optB88-vdW gives HfK2HF5 in Amm2, #38 a volume of 13.3 Å³/atom.

PET-OMat-S (machine-learned potential) gives PdZr3Si3 in C2/m, #12 a lowest optical phonon at the zone centre (negative if imaginary) of 84.95 cm⁻¹.

DFT-PBEsol gives BiInCs2I6 in Fm-3m, #225 (-1.5% biaxial strain parallel to (111)) a volume of 46.9 Å³/atom.

r2SCAN+rVV10 gives an atomically thin sheet of MoNbS4 (+4% equibiaxial in-plane strain) a density of states within about 0.2 eV of the Fermi level of 0.382 states/eV per atom.

DFT-HSE06 gives an atomically thin sheet of ordered PbSe0.5Te0.5 (remark: doubtful) an electron affinity of 3.21 eV.

DFT-PBEsol gives Ni3Zn in I4/mmm, #139 (with the lattice vectors of NbNi3) a density of states within about 0.2 eV of the Fermi level of 1.271 states/eV per atom, a mean Fermi velocity of 1.998 10⁵ m/s, a spin polarisation near the Fermi level of -60.21 % and a largest spin moment on one atom of 0.498 μB.

HISS predicts that In3Mn2Y3 in P-62m, #189 has a density of states within about 0.2 eV of the Fermi level of 0.407 states/eV per atom, a spin polarisation near the Fermi level of 6.64 % and a largest spin moment on one atom of 4.638 μB.

PET-OMAD-S (machine-learned potential) predicts that Cd3Pd4 in R-3, #148 (remark: doubtful: the cell is unstable against strain in DFT) has an elastic constant C11 of 219.6 GPa, an elastic constant C12 of 113.7 GPa, an elastic constant C13 of 82.41 GPa, an elastic constant C33 of 250.7 GPa and an elastic constant C44 of 20.29 GPa.

DFT-HSE06 predicts that HgZnBeSe3 in Cm, #8 has a volume of 22.6 Å³/atom.

DFT-PBEsol gives Ca2Rh3Pt in R-3m a lowest optical phonon at the zone centre (negative if imaginary) of 91.51 cm⁻¹.

optB88-vdW gives Al5NbTi2 in I4/mmm, #139 a density of states within about 0.2 eV of the Fermi level of 0.617 states/eV per atom.

DFT-r2SCAN gives BaBi2Ga2O7 in R32 (on the lattice of BaBi2Al2O7) a computed smallest direct gap of 3.659 eV.